Computed values

According to r2SCAN+rVV10, polar o-ZrO2 with 12.5% of the cations replaced by Al, placed by filling adjacent cation planes normal to its b axis in turn, and 3.12% of the O sites vacant for compensation (stress-free, Zr28Al4O62 cell) (remark: the polar phase is strongly distorted; linear only in small fields) has an average low-frequency dielectric constant at constant strain of 34.1, a κ along the long axis a (static, fixed strain) of 20.2, a static dielectric constant along b at fixed strain of 28.9 and a static k value along the polar c axis at fixed strain of 53.2. At the harmonic transition-state theory on RPBE//rev-vdW-DF2 level, the dissociation of adsorbed SiCl2I into adsorbed SiCl2 and I on Si/Ti-terminated C54 TiSi2(131) (a < b < c setting) shows a base-10 logarithm of the forward reaction rate constant in s⁻¹ at 200 °C of 7.6, a base-10 logarithm of the forward reaction rate constant in s⁻¹ at 300 °C of 8.4, a base-10 logarithm of the forward reaction rate constant in s⁻¹ at 400 °C of 9.1 and a log10 of the reverse rate constant in s⁻¹ at 300 °C, per site at unit coverages of 0.3. At the B2GP-PLYP-D3(BJ)//ωB97X-D3(BJ) level, the SnF(NH2)2⁺ + F + 2e⁻ channel in electron ionization of gaseous SnF2(NH2)2 (remark: not checked against measurements) shows an Eth (thermochemical, 0 K) of 12.40 eV. At the transition-state theory on r2SCAN+rVV10 level, the reaction O-H* + SiH3Me → O-SiH2Me* + H2 (SiH3Me = methylsilane) on amorphous HfO2 surface with an OH density of 6.7 nm⁻² (1.19 nm² cell, gas at 10 Pa) (remark: this method missed its lab check on sticking probabilities; one patch of a glass that a learned potential made; other bonds change too) shows a log10 of net reaction events per site per second at 150 °C, disregarding competing reactions of -0.5, a log10 of net reaction events per site per second at 250 °C, disregarding competing reactions of -0.5, a log10 of net reaction events per site per second at 350 °C, disregarding competing reactions of -0.4 and a log10 of net reaction events per site per second at 450 °C, disregarding competing reactions of -0.4. According to r²SCAN, interstitial Cu in TiN [Fm-3m] has a net Bader charge of copper of 0.48 e, a magnetic moment on the Cu atom of 0.0 μB, an Ω_rel of 16.9 Å³, a shortest Cu-N interatomic distance of 1.92 Å and a shortest Cu-Ti interatomic distance of 2.19 Å. According to ωB97M-V//PBE0-D3(BJ), the gas-phase reaction CH3C(NH)NH2 → CH3CN + NH3 (remark: not checked against measurements) has a reaction enthalpy at 298 K of 34.5 kJ/mol. At the r2SCAN+rVV10 level, initially clean Cu(110) after adsorption of 5.6 N atoms per nm² (0.72 nm² cell) (remark: a rebuilt layer, which a real surface needn't reach; from a provisional projection) shows a bond-averaged N-Cu ICOHP for added N atoms with Cu coordination number 4 of -3.30 eV and a mean N-Cu bond order (ICOBI) for added N bonded to 4 Cu of 0.42. According to PBEsol on HSE06 geometries, Ga_i in zinc blende GaP [#216] (charge +2, spin 1/2, about Td symmetry, nucleus: Ga with 4 P at 2.34 to 2.45 Å, 4.86 Å from the atom with the most spin, mean of 4 alike) (remark: the isotropic part lacks core polarization) has a gallium-69 contact hyperfine constant of 164 MHz and an axial hyperfine coupling constant b of ⁶⁹Ga (with A∥ = a + 2b) of 15.5 MHz. According to ωB97M-V//ωB97X-D3(BJ), the C2F3⁺ + H + 2e⁻ channel in electron ionization of gaseous C2HF3 (parent molecule: trifluoroethylene) (remark: a ground state's spin is unsure) has an Eth (thermochemical, 0 K) of 14.92 eV. At the HSE06 (relaxed in HSE06) level, interstitial H in amorphous In-Ga-Zn oxide (In:Ga:Zn = 3:1:1) (remark: a learned potential made the glass; probably too shallow; leaves out levels buried in the valence band) shows a scatter (standard deviation) over sites of the occupied Kohn-Sham level of H, q = -1 of 0.18 eV. According to r²SCAN, W [Im-3m] (in biaxial tension in (110), equal strains in the plane, free along its normal) has an in-plane Cauchy stress (σ1 + σ2)/2 under 0.8% biaxial strain of 4.49 GPa, an in-plane Cauchy stress (σ1 + σ2)/2 under 2% biaxial strain of 10.4 GPa, an in-plane Cauchy stress (σ1 + σ2)/2 under 4% biaxial strain of 18.5 GPa, an in-plane Cauchy stress (σ1 + σ2)/2 under 6% biaxial strain of 24.6 GPa and an in-plane Cauchy stress (σ1 + σ2)/2 under 8% biaxial strain of 28.6 GPa. At the HSE level, Sb_i in wurtzite AlN (in the lowest form on its migration path) (remark: depends on the cell's size; a rival form or path lies close; not checked against measurements) shows a defect relaxation volume in charge state -1 at EF = E_VBM of 28.9 Å³ and a ΔV_rel (q = -1, EF = EC) of 21.9 Å³.